DFT results

Compound, Symmetry, Case, Functional, Remark, Cell volume per atom [Å³/atom]
MoS3Ti, "P21/m, No. 11", under biaxial strain of -1.5% in the (001) plane, GFN1-xTB (tight binding), doubtful: it relaxed to a cell whose proportions differ from the given one's by over 8%, 18.0